Computed values

With HISS, we obtain for a Lu-for-Hf substitution adjacent to a F-for-O substitution in monoclinic HfO2 (space group P2_1/c) (3-coordinate O site, mean O–Hf bond length 2.08 Å, spin-only moments 0 μB (charge 0) and 1 μB (charge -1)) (remark: depends on the cell's size; the host also self-traps holes; such values missed their lab check) a vertical transition energy for radiative hole capture, initial charge state -1 of 5.26 eV.

With RPBE + transition-state theory with a kT/h prefactor, we obtain for Ge dangling-bond defect of the Ge_2O≡Ge type near the interface of SiO2 on Ge(001) (0.6 Å into the Ge from interface 1, total charge 0, reaction: Ge• + HCl → Ge-Cl + H) (remark: one path at one site in one model; a route with other bond changes is lower; the released atom ends up bonded, not free; an end point may not be fully relaxed; may include a change elsewhere in the stack; more than one step, with one saddle converged; not checked against measurements) a log10 k_−1 (k_−1 in s⁻¹, reverse step, ZPE-corrected) at 125 °C of 8.0 and a log10 k_−1 (k_−1 in s⁻¹, reverse step, ZPE-corrected) at 400 °C of 10.2.

Calculations on perovskite BaTiO3 with 2 Ba replaced by Ca and 2 Ti by Hf in a supercell of 8 formula units (stress-free SQS, one configuration, sp. gr. Cm, pseudocubic c ≥ b ≥ a) with PBEsol (remark: not checked against measurements; its symmetry isn't settled) yield a unit cell parameter a of 3.976 Å, a unit-cell edge length b of 3.976 Å, a lattice parameter c of 4.106 Å, a volume per formula unit of 64.90 Å^3, a mean bridging-anion bond angle between neighbouring octahedra of 171.4 degrees and a greatest deviation of any interaxial angle from 90° of 0.3 degrees.

Calculations on the reaction As4(g) → As4* (adsorption of a growth species) on clean InAs (111)B substrate with the (2×2) surface structure (periodic surface cell, 1.92 nm²) with rev-vdW-DF2//r2SCAN+rVV10 (remark: not checked against measurements) yield an adsorption energy (negative values indicate binding) of -0.53 eV.

With PBEsol on rescaled r2SCAN geometries, we obtain for cleavage along a (0001) plane doped with Cr at Ru sites in Ru (space group P6_3/mmc) (Cr areal density 3.95 nm⁻², i.e. 1 per 4 in-plane primitive cells, uncharged cell, interlayer spacing 2.13 Å at the cut) (remark: the same calculation in r2SCAN missed its lab check; may be of another magnetic state) a change in relaxed cleavage energy per chromium atom (energy of segregation from the crystal to the cleaved surface, negative means embrittlement) of 0.20 eV and a relaxed (W_sep − W_sep,pure)/W_sep,pure of 2.1 %.

With a mean-field microkinetic model on optB88-vdW//rev-vdW-DF2 (worse than guessing on published processes), we obtain for thermal ALD of Ni on Ni(111) from Ni(CH2CHCH2)Cp, then O2, then H2 (doses: 10 Pa for 2 s then 100 Pa for 10 s then 100 Pa for 10 s, with 5 s purges) (remark: this model missed its lab check; the model has no sink for the precursor's carbon, so any that stays limits growth; no sign that the precursor is stable) an upper temperature limit of the ALD window (scanned from 50 to 400 °C) of 400 °C.

With HSE06, we obtain for a Cu-for-Hf substitution in zircon-type HfSiO4 (charge -2, spin 1/2, about C2v symmetry, nucleus: Si with 4 O at 1.61 to 1.64 Å, 3.58 Å from the atom with the most spin, mean of 2 alike) a N↑ − N↓ in the atom's Voronoi cell of 0.002 electrons, a s-projected spin magnetization within the atom's PAW sphere of 0.001 electrons, an integrated p spin density inside the atomic PAW sphere of 0.001 electrons and a d contribution to the site's PAW-sphere spin magnetisation of 0.001 electrons.

With harmonic transition-state theory on optB88-vdW//rev-vdW-DF2, we obtain for the reaction HfH(NH2)CpCl2* → HfH(NH2)CpCl* + Cl* on Hf/N-terminated HfN(100) (remark: the same calculation in rev-vdW-DF2 missed its lab check on barriers) a log10(k1/s⁻¹), forward step, T = 200 °C of 9.6, a log10(k1/s⁻¹), forward step, T = 300 °C of 10.1, a log10(k1/s⁻¹), forward step, T = 400 °C of 10.4 and a lg(k_rev/s⁻¹) at 300 °C, site-normalised, unit coverages of 6.3.

With DD-PBE0 on HSE06 geometries, we obtain for a Ga-for-Zr substitution in monoclinic ZrO2 (charge +1, spin 1, about C1 symmetry, nucleus: Zr with 7 O at 2.06 to 2.27 Å, 3.72 Å from the atom with the most spin) (remark: a lower, rearranged state exists; the isotropic part lacks core polarization) a b(⁹¹Zr) (axial hf coupling, A∥ = a + 2b) of -0.29 MHz.

Calculations on TS2 (Ge–Si hydrolysis assisted by NH3, SiGe model cluster Ge(OH)3-SiH3, aqueous phase) (3 further explicit waters, etchant at 1 mol/L, associative path; at this point: Ge-Si breaks) with B3LYP-D4/C-PCM yield a distance between the central Ge and the leaving Si of 3.566 Å and an imaginary frequency magnitude of 66 cm-1.

Calculations on the reaction Mo(C6H6)2(g) + 2/3 Si3H8(g) → MoSi2(s) + C6H6(g) + 3 C2H2(g) + 8/3 H2(g) with RPBE//rev-vdW-DF2 (remark: this method missed its lab check, putting depositions too far uphill) yield a ΔE_rxn (electronic) of 3.25 eV, a free energy of reaction, ΔGr, at 200 °C and a partial pressure of 1 bar for each gas of -0.46 eV, a free energy of reaction, ΔGr, at 300 °C and a partial pressure of 1 bar for each gas of -1.15 eV and a free energy of reaction, ΔGr, at 400 °C and a partial pressure of 1 bar for each gas of -1.85 eV.

With HSE06, we obtain for a Si-for-In substitution adjacent to a Ga-for-In substitution in cubic In2O3 (ground-state configuration in each charge state) (remark: not checked against measurements) a lowest eigenvalue of the elastic dipole tensor in charge state +1, with the Fermi level at the VBM (positive for lattice expansion) of -21.9 eV, an intermediate principal component of the defect elastic dipole in charge state +1, Fermi energy at the valence-band maximum, positive for a defect that expands the host of -21.1 eV and a largest principal value of the elastic dipole tensor in charge state +1 with the Fermi level at the VBM (positive for lattice expansion) of -10.9 eV.